At the r2SCAN level, Y3N2Cl (space group No. 194) shows an rms Fermi velocity of 4.47 10⁵ m/s, an intraband plasma frequency for a-axis polarisation of 3.44 eV, an ωp (E ∥ b) of 3.44 eV and a plasma frequency for light polarized along c of 1.35 eV.
According to r2SCAN, intermetallic BaSr4Ca (space group No. 164) has an rms Fermi velocity of 2.82 10⁵ m/s, an intraband plasma frequency for a-axis polarisation of 2.01 eV, an ωp (E ∥ b) of 2.01 eV and a plasma frequency for light polarized along c of 2.25 eV.
At the r2SCAN level, CuAuTe (space group Pnma) shows an rms Fermi velocity of 5.05 10⁵ m/s, an intraband plasma frequency for a-axis polarisation of 1.62 eV, an ωp (E ∥ b) of 2.38 eV and a plasma frequency for light polarized along c of 2.04 eV.
According to r2SCAN, Cu2In3Ge (copper indium germanide) (space group No. 115) has an rms Fermi velocity of 10.53 10⁵ m/s, an intraband plasma frequency for a-axis polarisation of 7.05 eV, an ωp (E ∥ b) of 7.05 eV and a plasma frequency for light polarized along c of 6.41 eV.
According to r2SCAN, Rh2Pt (space group Immm) has an rms Fermi velocity of 5.12 10⁵ m/s, an intraband plasma frequency for a-axis polarisation of 8.77 eV, an ωp (E ∥ b) of 8.34 eV and a plasma frequency for light polarized along c of 8.51 eV.
According to r2SCAN, ordered Hf0.75Zr0.25N (space group No. 221) has an rms Fermi velocity of 10.94 10⁵ m/s, an intraband plasma frequency for a-axis polarisation of 9.03 eV, an ωp (E ∥ b) of 9.03 eV and a plasma frequency for light polarized along c of 9.03 eV.
At the r2SCAN level, Sr2ZrNbO6 (space group C2/m) shows an rms Fermi velocity of 4.66 10⁵ m/s, an intraband plasma frequency for a-axis polarisation of 3.28 eV, an ωp (E ∥ b) of 3.36 eV and a plasma frequency for light polarized along c of 3.14 eV.
At the r2SCAN level, intermetallic Ag4ZnAl3 (space group No. 187) shows an rms Fermi velocity of 10.10 10⁵ m/s, an intraband plasma frequency for a-axis polarisation of 6.08 eV, an ωp (E ∥ b) of 6.08 eV and a plasma frequency for light polarized along c of 6.68 eV.
According to r2SCAN, TiTaN2 (titanium tantalum nitride) (space group No. 194) has an rms Fermi velocity of 3.87 10⁵ m/s, an intraband plasma frequency for a-axis polarisation of 3.91 eV, an ωp (E ∥ b) of 3.91 eV and a plasma frequency for light polarized along c of 4.85 eV.
At the r2SCAN level, Zr4O7F (space group No. 215) shows an rms Fermi velocity of 1.32 10⁵ m/s, an intraband plasma frequency for a-axis polarisation of 1.68 eV, an ωp (E ∥ b) of 1.68 eV and a plasma frequency for light polarized along c of 1.68 eV.
At the r2SCAN level, rock-salt TaC (space group No. 225) shows an rms Fermi velocity of 10.10 10⁵ m/s, an intraband plasma frequency for a-axis polarisation of 8.48 eV, an ωp (E ∥ b) of 8.48 eV and a plasma frequency for light polarized along c of 8.48 eV.
According to r2SCAN, TiNbS3 (titanium niobium sulfide) (space group No. 148) has an rms Fermi velocity of 2.37 10⁵ m/s, an intraband plasma frequency for a-axis polarisation of 2.26 eV, an ωp (E ∥ b) of 2.26 eV and a plasma frequency for light polarized along c of 1.59 eV.
At the r2SCAN level, CoHfTe (cobalt hafnium telluride) (space group No. 216) shows an rms Fermi velocity of 4.11 10⁵ m/s, an intraband plasma frequency for a-axis polarisation of 4.18 eV, an ωp (E ∥ b) of 4.18 eV and a plasma frequency for light polarized along c of 4.18 eV.
At the r2SCAN level, Be5Si3 (beryllium silicide) (space group No. 63) shows an rms Fermi velocity of 5.21 10⁵ m/s, an intraband plasma frequency for a-axis polarisation of 3.69 eV, an ωp (E ∥ b) of 2.50 eV and a plasma frequency for light polarized along c of 3.11 eV.
At the r2SCAN level, Ta4CN3 (space group P-6m2) shows an rms Fermi velocity of 3.77 10⁵ m/s, an intraband plasma frequency for a-axis polarisation of 4.35 eV, an ωp (E ∥ b) of 4.35 eV and a plasma frequency for light polarized along c of 2.84 eV.
According to r2SCAN, In2Sn2Sb3 (indium tin antimonide) (space group No. 166) has an rms Fermi velocity of 10.24 10⁵ m/s, an intraband plasma frequency for a-axis polarisation of 5.99 eV, an ωp (E ∥ b) of 5.99 eV and a plasma frequency for light polarized along c of 5.62 eV.
According to r2SCAN, intermetallic TiMo2 (space group No. 139) has an rms Fermi velocity of 5.64 10⁵ m/s.
According to r2SCAN, mitrofanovite Pt3Te4 (space group R-3m) has an rms Fermi velocity of 8.16 10⁵ m/s, an intraband plasma frequency for a-axis polarisation of 5.31 eV, an ωp (E ∥ b) of 5.31 eV and a plasma frequency for light polarized along c of 3.36 eV.
At the r2SCAN level, intermetallic TaMo (space group No. 74) shows an rms Fermi velocity of 7.10 10⁵ m/s, an intraband plasma frequency for a-axis polarisation of 7.06 eV, an ωp (E ∥ b) of 6.85 eV and a plasma frequency for light polarized along c of 5.62 eV.
According to r2SCAN, MgAlB4 (magnesium aluminum boride) (space group No. 191) has an rms Fermi velocity of 11.28 10⁵ m/s.
According to r2SCAN, ordered Hf0.5Zr0.5N (space group No. 166) has an rms Fermi velocity of 9.39 10⁵ m/s, an intraband plasma frequency for a-axis polarisation of 8.14 eV, an ωp (E ∥ b) of 8.14 eV and a plasma frequency for light polarized along c of 7.08 eV.
At the r2SCAN level, Ta4Nb2C5 (tantalum niobium carbide) (space group No. 12) shows an rms Fermi velocity of 4.63 10⁵ m/s, an intraband plasma frequency for a-axis polarisation of 4.10 eV, an ωp (E ∥ b) of 3.98 eV and a plasma frequency for light polarized along c of 3.50 eV.
At the r2SCAN level, Y2TiN3 (yttrium titanium nitride) (space group No. 194) shows an rms Fermi velocity of 4.96 10⁵ m/s, an intraband plasma frequency for a-axis polarisation of 4.27 eV, an ωp (E ∥ b) of 4.27 eV and a plasma frequency for light polarized along c of 1.03 eV.
According to r2SCAN, intermetallic Ag3Zn5Al3 (space group No. 160) has an rms Fermi velocity of 9.79 10⁵ m/s, an intraband plasma frequency for a-axis polarisation of 6.39 eV, an ωp (E ∥ b) of 6.39 eV and a plasma frequency for light polarized along c of 6.88 eV.